Calculated properties

r2SCAN meta-GGA run on ZnCrN2 (Pna21) finished: magnetisation = 0.52 T, spin polarisation at Fermi level = 100 %
r2SCAN + SOC run on strontium calcium fluoride SrCaF4 (R-3m, rhombohedral) finished: valence spin splitting = 0.00 meV, valence spin splitting coefficient α = 0.00 eV Å, conduction spin splitting = 0.00 meV, conduction spin splitting coefficient α = 0.00 eV Å